Computed values

Task: estimate the r²SCAN ΔSCF result for a Zn atom (with a share of the trapped electrons; neighbours O at 1.85, 2.08 and 2.13 Å; nearest metal In at 2.53 Å; 4.87 Å from the defect) at interstitial H (charge -1; as a hydroxyl; nearest metals Zn at 2.1 Å, Ga at 2.3 Å, Ga at 2.5 Å, In at 2.9 Å and In at 3.2 Å) in amorphous InGaZnO4 quenched at 270 K/ps (remark: not checked against measurements; a learned potential made the glass; metals trap two of the electrons, and in HSE06 such forms are almost never as stable as charge +1; includes a lasting rearrangement of the glass; without the cell's charged background, about 0.2 eV higher per unit of positive charge).
Answer: XPS chemical shift ΔEb of the Zn 2p level relative to its mean in the defect-free film 0.40 eV